Simulation summary

We ran derived from HSE06, and from the Bethe-Salpeter equation (on r²SCAN's bands, from G0W0's gap), with any spin-orbit correction on ZnTaO3 (space group P-1) and found that its spin-orbit-corrected transition energy of the lowest dipole-allowed exciton is 2.95 eV.
We ran derived from HSE06, and from the Bethe-Salpeter equation (on r²SCAN's bands, from G0W0's gap), with any spin-orbit correction on In2YNdO6 (space group No. 157) (gap: G0W0) and found that its spin-orbit-corrected transition energy of the lowest dipole-allowed exciton is 3.92 eV.
When BaYInWO6 (space group R3m) is calculated with derived from HSE06, and from the Bethe-Salpeter equation (on r²SCAN's bands, from G0W0's gap), with any spin-orbit correction, the spin-orbit-corrected transition energy of the lowest dipole-allowed exciton is 2.91 eV.